crystal	symmetry	system	theory	remark	result
zinc-blende ZnS	F-43m	Cr dopant on a Zn site, net spin 3 μB at charge +1 and 4 μB at charge 0	HISS	such values missed their lab check	emission bandwidth at 0 K for electron capture by a center of charge +1 0.29 eV
MgO	Fm-3m	Cr dopant on a Mg site, net spin 2 μB at charge +2 and 3 μB at charge +1	HSE06	such values missed their lab check	emission bandwidth at 0 K for electron capture by a center of charge +2 0.74 eV
monoclinic HfO2	P21/c	Al on Hf's site next to a vacancy of O, on the O site with 3 Hf neighbours at a mean 2.08 Å, net spin 1 μB at charge 0 and 0 μB at charge -1, in a metastable form at charge -1	DD-r²SCAN	the host also self-traps holes; such values missed their lab check	PL band width W(0 K) for hole capture by the -1 state 0.50 eV
zinc-blende GaP	F-43m	Zr on Ga's site, net spin 0 μB at charge +1 and 1 μB at charge 0	HSE06	such values missed their lab check	emission bandwidth at 0 K for electron capture by a center of charge +1 0.13 eV; PL band width W(0 K) for hole capture by the 0 state 0.13 eV
cubic BN	-	Mn dopant on a B site, net spin 2 μB at charge +2 and 1 μB at charge +1	DD-r²SCAN	such values missed their lab check	emission bandwidth at 0 K for electron capture by a center of charge +2 0.52 eV
HfSiO4	I4_1/amd	Cu dopant on a Hf site, net spin 1 μB at charge -2 and 0 μB at charge -3	HISS	such values missed their lab check	emission bandwidth at 0 K for electron capture by a center of charge -2 0.56 eV; PL band width W(0 K) for hole capture by the -3 state 0.57 eV
rutile TiO2	P42/mnm	Ir on Ti's site, net spin 2 μB at charge +1 and 1 μB at charge 0	HSE06	depends on the cell's size; the host also self-traps holes; such values missed their lab check	PL band width W(0 K) for hole capture by the 0 state 0.44 eV
β-Si3N4	P6_3/m	Hf dopant on a Si site adjacent to a vacancy on the N sublattice, on the N site with 3 Si neighbours at a mean 1.73 Å, net spin 0 μB at charge +1 and 1 μB at charge 0	r²SCAN	such values missed their lab check	emission bandwidth at 0 K for electron capture by a center of charge +1 0.52 eV; PL band width W(0 K) for hole capture by the 0 state 0.50 eV
cubic Y2O3	-	Co dopant on an Y site, on the Y site with 6 O neighbours at a mean 2.28 Å, net spin 4 μB at charge 0 and 3 μB at charge -1	DD-r²SCAN	the host also self-traps holes; such values missed their lab check	PL band width W(0 K) for hole capture by the -1 state 0.57 eV
4H-SiC	-	Mg dopant on a Si site adjacent to the C self-interstitial, on the quasi-cubic site of Si, net spin 0 μB at charge +2 and 1 μB at charge +1, in a metastable form at charge +2	r²SCAN	it has rearranged away from the named sites; the same atoms are lower as another defect; such values missed their lab check	emission bandwidth at 0 K for electron capture by a center of charge +2 0.41 eV
InGaZnO4	P2/m	Al dopant on a Zn site adjacent to a vacancy on the Zn sublattice, with its cations ordered, net spin 1 μB at charge 0 and 0 μB at charge -1	DD-r²SCAN	one charge is never the lowest (negative U); such values missed their lab check	emission bandwidth at 0 K for electron capture by a center of charge 0 0.51 eV
β-Ga2O3	C2/m	Pd dopant on a Ga site, on the Ga site with 6 O neighbours at a mean 2.00 Å, net spin 1 μB at charge 0 and 2 μB at charge -1	DD-r²SCAN	the host also self-traps holes; such values missed their lab check	PL band width W(0 K) for hole capture by the -1 state 0.57 eV
corundum (Al2O3)	-	Mg dopant on an Al site adjacent to H at an interstitial site, net spin 1 μB at charge -1 and 0 μB at charge -2, in a metastable form at charge -1	HSE06	one charge is never the lowest (negative U); the pair isn't bound at some charges; such values missed their lab check	PL band width W(0 K) for hole capture by the -2 state 0.88 eV
diamond cubic Si	Fd-3m	substitutional Au adjacent to substitutional Bi, net spin 0 μB at charge 0 and 1 μB at charge -1	HISS	the spin is unsure; such values missed their lab check	emission bandwidth at 0 K for electron capture by a center of charge 0 0.10 eV; PL band width W(0 K) for hole capture by the -1 state 0.10 eV
ordered Hf0.5Zr0.5O2	Pc	Ga dopant on a Hf site adjacent to a vacancy on the O sublattice, on the O site with 2 Hf + 1 Zr neighbours at a mean 2.11 Å, net spin 1 μB at charge 0 and 0 μB at charge -1	DD-r²SCAN	one charge is never the lowest (negative U); one vibration describes it poorly; the host also self-traps holes; such values missed their lab check	PL band width W(0 K) for hole capture by the -1 state 0.47 eV
monoclinic ZrO2	P2_1/c	Sb dopant on a Zr site, net spin 0 μB at charge +1 and 1 μB at charge 0	DD-r²SCAN	one charge is never the lowest (negative U); the host also self-traps holes; such values missed their lab check	PL band width W(0 K) for hole capture by the 0 state 0.59 eV
wurtzite GaN	P63mc	Ca on Ga's site next to Mn on Ga's site, net spin 2 μB at charge +1 and 3 μB at charge 0	HSE06	such values missed their lab check	emission bandwidth at 0 K for electron capture by a center of charge +1 0.51 eV
C	Fd-3m	N on C's site next to a vacancy of C, net spin 2 μB at charge -1 and 1 μB at charge -2	DD-r²SCAN	such values missed their lab check	emission bandwidth at 0 K for electron capture by a center of charge -1 0.23 eV; PL band width W(0 K) for hole capture by the -2 state 0.22 eV
ZB InP	-	Tc dopant on an In site, net spin 1 μB at charge +1 and 0 μB at charge 0	DD-r²SCAN	such values missed their lab check	emission bandwidth at 0 K for electron capture by a center of charge +1 0.12 eV; PL band width W(0 K) for hole capture by the 0 state 0.11 eV
ZrSiO4	I4_1/amd	vacancy on the Si sublattice, net spin 1 μB at charge -3 and 0 μB at charge -4	DD-r²SCAN	one charge is never the lowest (negative U); such values missed their lab check	emission bandwidth at 0 K for electron capture by a center of charge -3 0.65 eV; PL band width W(0 K) for hole capture by the -4 state 0.61 eV
tetragonal GeO2	-	Tc dopant on a Ge site, net spin 1 μB at charge +2 and 2 μB at charge +1	r²SCAN	such values missed their lab check	emission bandwidth at 0 K for electron capture by a center of charge +2 0.56 eV
zinc-blende ZnSe	F-43m	Ge dopant on a Zn site, net spin 1 μB at charge +1 and 0 μB at charge 0	HSE06	such values missed their lab check	emission bandwidth at 0 K for electron capture by a center of charge +1 0.23 eV; PL band width W(0 K) for hole capture by the 0 state 0.21 eV
low quartz (SiO2)	-	C dopant on an O site adjacent to a vacancy on the O sublattice, net spin 1 μB at charge -1 and 0 μB at charge -2	HSE06	such values missed their lab check	PL band width W(0 K) for hole capture by the -2 state 0.73 eV
zinc-blende GaAs	F-43m	Au dopant on a Ga site, net spin 3 μB at charge +1 and 2 μB at charge 0	DD-r²SCAN	the spin is unsure; such values missed their lab check	emission bandwidth at 0 K for electron capture by a center of charge +1 0.10 eV
diamond-cubic Ge	Fd-3m	substitutional P adjacent to a single vacancy, net spin 1 μB at charge -2 and 0 μB at charge -3	DD-r²SCAN	less sure for a partly filled level; such values missed their lab check	PL band width W(0 K) for hole capture by the -3 state 0.05 eV
wurtzite ZnO	-	Au dopant on a Zn site, net spin 1 μB at charge 0 and 0 μB at charge -1	HSE06	such values missed their lab check	PL band width W(0 K) for hole capture by the -1 state 0.35 eV
bixbyite In2O3	Ia-3	Ga on In's site next to a vacancy of In, on the In site with 6 O neighbours at a mean 2.19 Å and the In site with 6 O neighbours at a mean 2.19 Å, net spin 2 μB at charge +1 and 1 μB at charge 0	HSE06	the same atoms are lower as another defect; such values missed their lab check	emission bandwidth at 0 K for electron capture by a center of charge +1 0.48 eV
hexagonal La2O3	P-3m1	vanadium dopant on a La site, net spin 0 μB at charge +2 and 1 μB at charge +1	r²SCAN	the host also self-traps holes; such values missed their lab check	PL band width W(0 K) for hole capture by the +1 state 0.49 eV
cubic Sc2O3	Ia-3	vacancy on the Sc sublattice, on the Sc site with 6 O neighbours at a mean 2.12 Å, net spin 1 μB at charge +2 and 0 μB at charge +1	HSE06	the same atoms are lower as another defect; the spin is unsure; may be a broken-symmetry spin state; such values missed their lab check	emission bandwidth at 0 K for electron capture by a center of charge +2 0.61 eV